Simulation summary

| Formula | System | Functional | Remark | Result |
|---|---|---|---|---|
| clean Si(100)-p(2×2) surface with asymmetric dimers | Cl atom (bonded to Si of the surface; 1.7 Å above the adsorbate-free surface's top heavy atom; one of 2 alike) of reacted InCl3 (split into In (on Si) and 3 × Cl (on Si)), adsorption density 0.85 nm⁻² | r²SCAN ΔSCF on r²SCAN+rVV10 geometries | its lab check passed, but had no case like this; other products may be lower | core-level Cl 2p3/2 binding energy (from the vacuum level of the adsorbate-free surface, calibrated to one measured line) 204.08 eV |
| bare a-InGaZnO4 surface | Cl atom (bonded to Si, and to Ga of the surface) of intact adsorbed SiHCl3, adsorption density 0.86 nm⁻² | PBEsol ΔSCF on r²SCAN+rVV10 geometries | its lab check passed, but had no case like this; one small patch, and a learned potential made the glass; partly dissociated, with a bond stretched by over 18%; at best metastable, as a reacted form is lower | core-level Cl 2p3/2 binding energy (from the vacuum level of the adsorbate-free surface, calibrated to one measured line) 205.14 eV |
| O(2×1)/Mo(110) with threefold-hollow adsorption at θ_O = 0.5 | Cl atom (in Cl4Mo; bonded to Mo, and to 3 Mo of the surface) of reacted MoCl5 (split into Cl4Mo (on Mo and O) and Cl (on Mo)), adsorption density 0.89 nm⁻² | PBEsol ΔSCF on r²SCAN+rVV10 geometries | its lab check passed, but had no case like this; other products may be lower | core-level Cl 2p3/2 binding energy (from the Fermi level, calibrated to one measured line) 199.17 eV |
| bare NiSi(010), in the setting Pnma, whose b is the shortest axis | Cl atom (in Cl3Ta; bonded to Ta, and to Ni of the surface; one of 2 alike) of reacted TaCl5 (split into Cl3Ta (on Ni and Si) and 2 × Cl (on Si)), coverage 0.89 per nm² | RPBE ΔSCF on r²SCAN+rVV10 geometries | its lab check passed, but had no case like this; the thin slab distorts; the surface is metastable, as it has a lower form; other products may be lower | core-level Cl 2p3/2 binding energy (from the Fermi level, calibrated to one measured line) 199.26 eV |
| clean rutile-TiO2(110) slab | Cl atom (bonded to Ti of the surface) of the adsorbed product of the step MoO2Cl2 → MoO2Cl* + Cl*, adsorption density 0.87 nm⁻² | HSE06 ΔSCF on r²SCAN+rVV10 geometries | its lab check passed, but had no case like this; the product may have lower forms | core-level Cl 2p3/2 binding energy (from the vacuum level of the adsorbate-free surface, calibrated to one measured line) 204.03 eV |
| bare RuAl(110) | Cl atom (bonded to W, and to Ru of the surface; one of 2 alike) of intact adsorbed WCl6, coverage 1.00 per nm² | r²SCAN ΔSCF on r²SCAN+rVV10 geometries | its lab check passed, but had no case like this; at best metastable, as a reacted form is lower | core-level Cl 2p3/2 binding energy (from the Fermi level, calibrated to one measured line) 198.76 eV |
| bare (0001) surface of α-Al2O3 | Cl atom (bonded to Ti, and to Al of the surface; Cl-Ti 2.47 Å, Cl-surface Al 2.27 Å) of intact adsorbed TiCl4, adsorption density 0.73 nm⁻² | r²SCAN ΔSCF on r²SCAN+rVV10 geometries | its lab check passed, but had no case like this; partly dissociated, with a bond stretched by over 18% | core-level Cl 2p3/2 binding energy (from the vacuum level of the adsorbate-free surface, calibrated to one measured line) 204.83 eV |
| SiO2-on-silicon system with (001) substrate orientation | added Cl atom (bonded to 1 Si at 2.06 Å; 0.8 Å into the amorphous SiO2 from the interface) at a Si dangling bond (backed by three Si, a model of the Pb1 centre) with added Cl (charge 0; at the interface) in a stack | PBEsol ΔSCF on HSE06 geometries | atoms' shifts narrowly missed their lab check; one small model of the interface | core-level Cl 2p3/2 binding energy (from the valence band maximum of Si, calibrated to one measured line) 198.82 eV |
| a-SiO2 with CH3 bonded to surface Si at 4.1 groups/nm² | Cl atom (bonded to Zr; Cl-Zr 2.41 Å; one of 2 alike) of intact adsorbed ZrCl4, adsorption density 0.69 nm⁻² | PBEsol ΔSCF on r²SCAN+rVV10 geometries | its lab check passed, but had no case like this; one small patch, and a learned potential made the glass; at best metastable, as a reacted form is lower | core-level Cl 2p3/2 binding energy (from the vacuum level of the adsorbate-free surface, calibrated to one measured line) 203.20 eV |
| bare monoclinic HfO2(-111) | Cl atom (bonded to Hf of the surface) of the adsorbed product of the step SiMe3Cl → SiMe3* + Cl*, coverage 0.76 per nm² | r²SCAN ΔSCF on r²SCAN+rVV10 geometries | its lab check passed, but had no case like this; the product may have lower forms | core-level Cl 2p3/2 binding energy (from the vacuum level of the adsorbate-free surface, calibrated to one measured line) 202.73 eV |
| hydroxylated (0001) surface of wurtzite ZnO with 5.6 bridging OH groups per nm² | Cl atom (in Cl3Zr; bonded to Zr) of the adsorbed product of the step O-H* + ZrCl4 → O-ZrCl3* + HCl, adsorption density 0.92 nm⁻² | HSE06 ΔSCF on r²SCAN+rVV10 geometries | its lab check passed, but had no case like this; the slab has an unscreened polarization field; the slab's own field lowers the top's lines by roughly 0.2 eV against the substrate's; the product may have lower forms | core-level Cl 2p3/2 binding energy (from the vacuum level of the adsorbate-free surface, calibrated to one measured line) 201.84 eV |
| pristine Ru(0001) | Cl atom (bonded to 3 Ru of the surface) of reacted BCl3 (split into BCl2 (on Ru) and Cl (on Ru)), adsorption density 0.99 nm⁻² | RPBE ΔSCF on r²SCAN+rVV10 geometries | its lab check passed, but had no case like this; other products may be lower | core-level Cl 2p3/2 binding energy (from the Fermi level, calibrated to one measured line) 198.88 eV |
| (2×2)-O_fcc/Ir(111) at θ_O = 0.25 | Cl atom (in ClHSi; bonded to Si, and to Ir of the surface) of reacted SiH2Cl2 (split into ClHSi (on Ir and O), OH (with O from the slab, with no bond to the surface) and Cl (on Ir)), adsorption density 0.98 nm⁻² | PBEsol ΔSCF on r²SCAN+rVV10 geometries | its lab check passed, but had no case like this; other products may be lower | core-level Cl 2p3/2 binding energy (from the Fermi level, calibrated to one measured line) 198.75 eV |
| β-Si3N4 (0001) facet functionalized with NH2 at 6.0/nm² and NH at 6.0/nm² | Cl atom (bonded to Zr; accepting an H bond from N; one of 3 alike) of intact adsorbed ZrCl4, adsorption density 0.67 nm⁻² | HSE06 ΔSCF on r²SCAN+rVV10 geometries | its lab check passed, but had no case like this | core-level Cl 2p3/2 binding energy (from the vacuum level of the adsorbate-free surface, calibrated to one measured line) 203.43 eV |
| pristine Cu(111) | Cl atom (bonded to 3 Cu of the surface) of the adsorbed product of the step HfCl4 → HfCl3* + Cl*, adsorption density 1.14 nm⁻² | RPBE ΔSCF on r²SCAN+rVV10 geometries | its lab check passed, but had no case like this; the product may have lower forms | core-level Cl 2p3/2 binding energy (from the Fermi level, calibrated to one measured line) 198.37 eV |
| bare CoSi2(111), ending in a Si-Co-Si trilayer | Cl atom (bonded to Si and Co of the surface) of reacted TiCl4 (split into Cl3Ti (on Co and Si) and Cl (on Co and Si)), coverage 0.91 per nm² | RPBE ΔSCF on r²SCAN+rVV10 geometries | its lab check passed, but had no case like this; other products may be lower | core-level Cl 2p3/2 binding energy (from the Fermi level, calibrated to one measured line) 198.93 eV |